DFT results

hexagonal TaWSe₄ in P-6m2, +1.5% biaxial strain in the (0001) plane / rev-vdW-DF2 / lattice strain perpendicular to the (0001) planes -0.540 %
hexagonal Zn₂InAlO₅ in P6₃/mmc, +2% biaxial strain in the (0001) plane / r2SCAN / lattice strain perpendicular to the (0001) planes -1.647 %
rhombohedral C in R-3m, -0.8% biaxial strain in the (0001) plane / rev-vdW-DF2 / lattice strain perpendicular to the (0001) planes -0.207 %
rhombohedral NaAuC₂N₂ in R-3, +1% biaxial strain in the (0001) plane / r2SCAN / lattice strain perpendicular to the (0001) planes -0.489 %